2H-WS2 (P63/mmc), W vacancy defect, net magnetization 1 μB (q = -1), 2 μB (q = -2) / r²SCAN (remark: the spin is unsure; an unsure charge correction; such values missed their lab check) / relaxation energy in charge state -1, from the equilibrium geometry of charge state -2: 0.05 eV / Huang–Rhys factor S for relaxation in charge state -1 from the geometry of charge state -2: 2.7 / effective mode energy in charge state -1, one-dimensional -1/-2 configuration coordinate: 19 meV / relaxation energy in charge state -2, from the equilibrium geometry of charge state -1: 0.05 eV / Huang–Rhys factor S for relaxation in charge state -2 from the geometry of charge state -1: 2.6 / effective mode energy in charge state -2, one-dimensional -1/-2 configuration coordinate: 18 meV
non-crystalline Ga2O3, Ga atom (bonded to 5 O; 3.14 Å from the defect) at an O vacancy holding two H (charge 0; as two H on metals; the missing O was bonded to 3 Ga; nearest metals Ga at 1.6 Å, Ga at 2.0 Å, Ga at 2.1 Å, Ga at 3.0 Å and Ga at 3.6 Å) / r²SCAN (remark: not checked against measurements; a learned potential made the glass; with the core hole its sign may differ) / Ga 1s XPS binding energy shift (initial-state approximation) referenced to the mean of all Ga sites in the defect-free film: -0.10 eV / initial-state gallium 1s core-electron binding energy minus that of the same atom without the defect: 0.00 eV
SiC (F-43m), under (110)[001] shear, all other stress components relaxed / r²SCAN / effective elastic constant of the slowest sound wave at shear strain γ = 24.5%: 45.9 GPa
short-circuited IrO2(100)/Hf0.5Zr0.5O2(001)/IrO2(100) capacitor with a polar Pca2_1 film and O-terminated electrodes, 8 cation planes thick, ordered alloy, rutile IrO2 strained to fit the film, abrupt single-domain model, polarization counted from cubic fluorite, with 1/2 N added for each outermost cation at its top interface, polarized away from the top interface / PBEsol with a finer k-mesh on r2SCAN+rVV10 geometries (remark: not checked against measurements; an electrode reconstructed; the reference film became distorted at an interface; includes any change in the interface's reconstruction) / nitridation energy of the stoichiometric interface (relative to N2 at 0 K, uncorrected): 1.90 eV per N added
zincblende BAs, vacancy–H complex (v(As)–H(i)), charge +1, C3v symmetry, local vibrational mode: the 3rd highest of 3 found about its light atoms, mostly of atoms other than the defect's H, in a phonon gap / PBEsol at r2SCAN's lattice (remark: its lab check passed, but had no case like this) / vibrational wavenumber in the harmonic approximation using a cell with 64 sites and a single k point: 487 cm^-1
reaction SiH3N(CH3)2* → N(CH3)2* + SiH3* on Co/Si-terminated CoSi(100) precovered with 3.2 Me-amd per nm², 1.56 nm² cell, Me-amd: N,N'-dimethylacetamidinate / harmonic transition-state theory on r2SCAN+rVV10//rev-vdW-DF2 (remark: the same calculation in rev-vdW-DF2 missed its lab check on clean surfaces' barriers; it may split as it lands; the layer has a lower arrangement that the search missed; the energy of spin polarization is rev-vdW-DF2's; only an estimate, as no saddle converged; the slab's lower magnetic state isn't used; may be too fast, as any rise to the separated fragments isn't counted) / 200 °C forward rate constant, log10(k/s⁻¹): -7.4 / 300 °C forward rate constant, log10(k/s⁻¹): -3.7 / 400 °C forward rate constant, log10(k/s⁻¹): -1.1
β-Si3N4, O–O complex (O(N)–O(i)), N sublattice position coordinated by 3 Si atoms, mean separation 1.74 Å, total spin magnetization 1 μB (charge state -2), 0 μB (charge state -3) / HSE06 (remark: one charge is never the lowest (negative U); such values missed their lab check) / relaxation energy in charge state -2, from the equilibrium geometry of charge state -3: 1.80 eV / relaxation energy in charge state -3, from the equilibrium geometry of charge state -2: 1.73 eV
(101) surface of α-cristobalite SiO2 with a single-silanol density of 4.9 nm⁻², In atom (bonded to 3 I, and to O of the surface) of intact adsorbed InI3, surface coverage 0.61 nm⁻² / r2SCAN ΔSCF on r2SCAN+rVV10 geometries (remark: not checked against measurements) / ΔBE(In 3d5/2) vs. gas-phase InI3 (reference In bonded to 3 I): -1.05 eV / initial-state In 3d5/2 chemical shift referenced to In bonded to 3 I atoms in the free InI3 molecule: -0.56 eV / screening contribution to the In 3d5/2 binding energy shift with respect to In bound to 3 I atoms in gaseous InI3: -0.49 eV
N at the CSL interface of Mo(110) with two graphene layers, 1 solute per 1.12 nm², 16:22 surface-cell coincidence, twist 6.2°, graphene strain -0.1% and -2.6% / rev-vdW-DF2 (remark: the same calculation in r2SCAN missed its lab check; an idealized interface, with no sites tried inside the graphene) / solute-induced change in the work of separation per solute atom in the Rice-Wang model, solute on the Mo side after fracture (negative = embrittling): -0.79 eV
(2×1)-reconstructed Ge(100) surface with each dimer atom capped by a single H, etch step (*Ge)GeCl3 → *GeCl + GeCl2(g) (GeCl2 leaving; once the site has reacted with 2 HCl), computational cell spanning 1.28 nm² in the surface plane / transition-state theory on HSE06-D3(BJ)//r2SCAN+rVV10 (remark: r2SCAN+rVV10 missed its lab check on barriers; the products lie above the transition state) / base-10 logarithm of the rate constant k (s⁻¹) for crossing the activation barrier at 25 °C: -1.3 / base-10 logarithm of the rate constant k (s⁻¹) for crossing the activation barrier at 250 °C: 5.0 / base-10 logarithm of the rate constant k (s⁻¹) for crossing the activation barrier at 600 °C: 8.4
barium-doped Hf0.5Zr0.5O2, monoclinic P21/c polymorph, 6.25% cation-site substitution, 3.12% of O sites vacant as compensation, epitaxially strained to the (001) plane of the polar phase at 0% biaxial strain, in its own lowest-energy orientation, single Hf15Zr15Ba2O62 SQS / r2SCAN+rVV10 / monoclinic angle β: 98.0 deg / volume per cation: 34.87 Å^3 / mean in-plane stress (tensile positive): -0.6 GPa
a free-standing (110) film of 6 cation layers cut from tetragonal (P42/nmc) HfO2, indexed on a 3.6 × 3.6 × 5.2 Å cell, with 2 NH3 taken up on each face per 26 Å² cell / r2SCAN+rVV10 (remark: not checked against measurements; it may have no barrier to the lower form; only metastable) / CN_eff (cation layer 1 from the surface, two-face average): 6.75 / CN_eff (cation layer 2 from the surface, two-face average): 6.6 / CN_eff (cation layer 3 from the surface, two-face average): 6.8
bare Pt(111), O atom (in C5O5W; bonded to C; O-C 1.13 Å) of the adsorbed product of the step W(CO)6 → W(CO)5* + CO*, coverage 0.94 per nm² / r2SCAN on r2SCAN+rVV10 geometries (remark: the program warned about the relaxation's electronic state; the product may have lower forms) / ground-state Bader charge of O: -1.09 e
a single Nb adatom on Os(0001) / GGA-PBEsol (remark: the same calculation in r2SCAN+rVV10 missed its lab check on barriers) / lowest-barrier direction's hop activation energy: 0.531 eV
perovskite BaTiO3 with 1 substitutional Zn_Ti and 1 V_O in 8 formula units, stress-free monoclinic cell (Cm), most stable ordering examined, a ≤ b ≤ c in pseudocubic notation, constant-strain values for one domain at 0 K / r2SCAN+rVV10 with PBEsol's Born charges and ε∞ (remark: this method missed its lab check; the cell is polar, so this may be a frozen ferroelectric's response) / smallest eigenvalue of the static dielectric tensor: 29.6 / intermediate principal static dielectric constant: 76.0 / maximum static dielectric eigenvalue ε_max: 95.5
a free-standing (001) film of 6 cation layers cut from polar orthorhombic (Pca21) ZrO2, polar axis c, 1×2 cell, with 2 × (OH⁻ added on the positive face and H⁺ added on the negative face), doped with 2 Y for Zr and 1 O vacancy per 53 Å² cell, dopants in the outermost cation layer at the polarization's positive face / one-shot HSE06 on r2SCAN+rVV10 orbitals and geometries (remark: not checked against measurements; includes a lasting rearrangement of the host; sensitive to the arrangement of H; the k-mesh can miss a band edge) / ionisation energy of the positively polarised face: 7.41 eV / ionisation potential at the negatively polarised face: 6.30 eV / electron affinity E_vac − E_C on the side with positive bound polarization charge: 2.42 eV / electron affinity of the negative polar surface: 1.31 eV / calculated band gap E_g (counting any surface states): 4.99 eV
SiH2I2* → SiH2I* + I* elementary reaction on Si-terminated PtSi ((011) facet, axes b < a < c) with an Pt precoverage of 17.7 per nm², 1.58 nm² of surface per periodic cell / optB88-vdW//rev-vdW-DF2 (remark: the same calculation in rev-vdW-DF2 missed its lab check on clean surfaces' barriers; the saddle is mainly another motion than the bond's breaking; further bonds break past the saddle) / apparent activation barrier, referenced to the gas-phase reactant: -1.26 eV / transition-state energy relative to that on the clean surface, both referenced to the gas phase: -0.74 eV
Ni (Fm-3m), free-standing (111) slab, 0.4 nm thick,, thickness of 2 atomic planes / RPBE on rescaled PBEsol geometries (remark: this method missed its lab check on elements' work functions) / work function Φ: 4.84 eV
a-InGaZnO (In:Ga:Zn = 5:1:6), O atom (bonded to 1 In, 1 Ga and 1 Zn at 1.80 to 2.08 Å), quenched structure 5, no defects / HSE06 on r2SCAN geometries (remark: such values missed their lab check; a learned potential made the glass) / ¹⁷O quadrupole coupling constant (C_Q): 4.76 MHz
ordered Hf0.5Zr0.5O2 (Pc), Ag-for-Hf substitution, net magnetization 1 μB (q = 0), 0 μB (q = -1) / r²SCAN (remark: such energies were too low in their lab check) / vertical emission energy for recombination of a conduction band electron with the defect in charge state 0: 3.04 eV
a bilayer of BiTeCl (Te-Bi-Cl from the bottom) on BiTeCl (Cl-Bi-Te from the bottom) in AcB BaC stacking, sites lettered from the bottom, anions in capitals / optB86b-vdW (remark: not checked against measurements; sensitive to the choice of valence shells) / relative energy with respect to AcB CbA stacking: 94.79 meV per unit cell / vdW gap d_vdW (atomic plane to atomic plane): 3.993 angstrom
short-circuited TiN(111)/Hf0.5Zr0.5O2(001)/TiN(111) capacitor with a polar Pca2_1 film and Ti-terminated electrodes, 8 cation planes thick, ordered alloy, rock-salt TiN strained to fit the film, abrupt single-domain model, polarization counted from cubic fluorite, polarized from bottom to top, with one O vacancy between cation planes 2 and 3 from the bottom, on a site that is threefold in the bulk, one per 79 Å², neutral cell / r2SCAN+rVV10 (remark: not checked against measurements; the film became distorted at an interface) / distance from the vacancy to the nearest Zr atom after relaxation: 2.19 angstrom / distance from the vacancy to the nearest O atom after relaxation: 2.33 angstrom / distance from the vacancy to the nearest Hf atom after relaxation: 1.87 angstrom
the gas-phase protolysis TaH3Cp2 + PH3 → TaH3(PH2)Cp + CpH / ωB97X-D3(BJ) / r(Ta–P) for the bond formed in the first product: 2.34 angstrom / Mayer bond order between the newly bonded Ta and P atoms in the first product: 1.53 / q_Hirshfeld(Ta) in product 1: 0.33 e / r_H–C (new bond in product 2): 1.11 angstrom / Mayer bond order of the new H-C bond in the second product: 0.92
Aurivillius-phase SrBi2Ta2O9 (Cmc21), Cu-for-Bi substitution, each chemical potential set to the energy per atom of the pure element / r2SCAN with HSE06 band edges (remark: not checked against measurements) / formation energy with the Fermi level at midgap: 2.47 eV / favored charge state for the Fermi level at the gap center: -1 e
clean amorphous InGaZnO4 surface, Si atom (in a molecule with no bond to the surface; bonded to 4 C) of intact adsorbed SiMe4, surface coverage 0.86 nm⁻² / r2SCAN+rVV10 (remark: one small patch, and a learned potential made the glass) / minimum bond distance r_min(Si–C): 1.86 angstrom / longest Si–C bond length: 1.90 angstrom / z − z(top heavy atom of the adsorbate-free surface): 1.9 angstrom
Ti-O bond scission in Ti(OH)3-OSi(OH)3 (Ti silicate cluster model) by aqueous HF in the presence of H3O⁺, 1 M pre-complexed etchant, +3 explicit H2O, new metal-ligand bond forms first / r2SCAN-D4/SMD//B3LYP-D4 (remark: this method missed its lab check; the change with temperature is unreliable; the metal has fewer neighbors than in many solids, so may react far more easily than its film; the metal may hold too few waters; ωB97M-V's barriers on metals are below measured ones; forms with a further bridge, which can be much lower, were left out) / decadic logarithm of the Eyring–Polanyi rate per bond in s⁻¹ at 80 °C with the pre-formed etchant complex at 1 mol dm⁻³: 6.2
C on O's site with added H near the interface of amorphous Al2O3 on β-Ga2O3(-201), 0.8 Å into β-Ga2O3 from interface 1 / r²SCAN (remark: one site in one model; the defect moves or rebonds away from this site; the passivant doesn't stay bonded at the defect; an unsure charge correction; not checked against measurements) / binding energy (positive if bound) relative to interstitial H 4.3 Å into the β-Ga2O3 (Fermi level at the VBM of β-Ga2O3): -0.37 eV
a-InGaZnO (In:Ga:Zn = 1:3:6), Zn atom (with a share of the trapped electrons; neighbours O at 1.89, 2.04 and 2.14 Å; nearest metal Zn at 2.39 Å; 3.36 Å from the defect) at interstitial H (charge -1; as a hydroxyl; nearest metals Zn at 2.2 Å, Zn at 2.4 Å, Ga at 2.4 Å, Zn at 2.7 Å and Zn at 2.8 Å) / r²SCAN (remark: a learned potential made the glass; metals trap two of the electrons, and in HSE06 such forms are almost never as stable as charge +1; includes a lasting rearrangement of the glass) / gain ΔN_s in sphere-integrated s-state occupation, referenced to the same atom in the defect-free system: 0.10
N_O in amorphous In-Ga oxide (In:Ga = 1:5), E_F − E_CBM = 0, vs. ½N2 and ½O2 / DD-PBE0 (remark: a learned potential made the glass; not checked against measurements, and a related check on crystals missed; a single hole may be bound too weakly) / standard deviation of the defect formation energy across sites (q = 0): 0.22 eV
clean m-WO3(001) surface with an adsorbed Co_6 cluster, most stable isomer not lying flat on the surface / r2SCAN+rVV10 (remark: an atom lies within the surface) / min. d(Co–Co), intracluster: 2.22 angstrom / minimum distance to surface O atoms: 1.84 angstrom / Bader net charge on the supported cluster (positive = electron-deficient): 2.58 e / m_s of the cluster (Hirshfeld, net): 11.0 μB / cluster adhesion energy referenced to the unrelaxed gas-phase cluster in its supported shape (positive means bound): 8.45 eV
monoclinic HfO2(001)/amorphous SiO2 stack, Si atom (bonded to 3 O at 1.64 to 1.69 Å and 1 N at 1.67 Å; bonded to the added N; 0.6 Å into the amorphous SiO2 from the interface) at an O vacancy with added N (charge -1; 0.3 Å into the monoclinic HfO2 from the interface) in a stack / r2SCAN ΔSCF on HSE06 geometries (remark: atoms' shifts narrowly missed their lab check; one small model of the interface; the frozen core made Si's shifts 12% too large in test molecules) / Si 2p chemical shift relative to the same atom in the absence of the defect: -1.23 eV
interstitial H near the interface of nitrided SiO2 on Si0.75Ge0.25(110) strained to Si, 9.5 Å into the Si0.75Ge0.25 from interface 1, 2 Si neighbours at charge +1, 1 Si at charge -1 / HISS (remark: one site in one model; shallow levels aren't counted) / equilibrium trap charge state with the Fermi level at E_v of Si0.75Ge0.25: 1 e / lowest-energy charge state with the Fermi level at the Si0.75Ge0.25 CBM: -1 e